{"compound": "Co₂La₉Sn₃", "space_group": "P3̄m1", "system": "neutral vacant Sn site (site 1 of 2), supercell of 28 atoms", "method": "r2SCAN", "average outward breathing displacement of the defect's nearest neighbours [Å]": 0.098, "largest displacement magnitude among host-lattice atoms [Å]": 0.196}
{"compound": "Ba₂O₅W", "space_group": "Pnma", "system": "Ti substituting for W, 1 of 4 replaced", "method": "r2SCAN", "total magnetic moment per cell [μ_B]": 2, "max. atomic spin moment ms [μ_B]": 0.699}
{"compound": "Au₄CuGa", "space_group": "Cmmm", "system": "(010) surface, 10.9 Å thin film", "method": "vdW-DF3-opt2", "electron work function [eV]": 5.20}
{"compound": "rocksalt NpS", "method": "SevenNet-l3i5 (machine-learned potential)", "cell volume per atom [Å³ per atom]": 21.1}
{"compound": "ordered SrZn₂In₀.₅Al₁.₅", "space_group": "P4̄m2", "system": "neutral vacant Zn site (site 2 of 3), 30-atom supercell, referenced to the pure elements", "method": "rev-vdW-DF2", "remark": "doubtful: it includes the strain energy of another functional's geometry", "defect formation enthalpy ΔHf [eV]": 1.15}
{"compound": "IrRh2Ni2Al5", "space_group": "R3m", "method": "PBEsol", "cell volume per atom [Å³ per atom]": 12.7}
{"compound": "D022 Pd₃Ta", "space_group": "I4/mmm", "system": "Zn substituting for Pd (site 1 of 2), 1 of 27 replaced", "method": "HSE06", "substitution energy [eV]": 0.49}
{"compound": "cubic O₂Sn", "space_group": "Pa3̄", "system": "P substituting for Sn, 1 of 8 replaced", "method": "AM05", "calculated widest DOS gap near the Fermi level EF [eV]": 0.238, "calculated E_LUMO − E_HOMO [eV]": 0.000, "experiment": "undoped O2Sn (P42/mnm): band gap 3.5 eV (approximate)"}